{"formula": "Ba4Ga", "sg": "I4/m", "case": "(001) surface, 12.5 Å film", "xc": "WC", "density of states within about 0.2 eV of the Fermi energy [states/eV per atom]": 1.333}
{"formula": "Sc₃PdO", "case": "(100) film, thickness ≈ 9 Å, indices referred to the ordered cell, In substituted for the outermost Sc", "xc": "DFT-HSE06", "density of states within about 0.2 eV of the Fermi energy [states/eV per atom]": 0.540}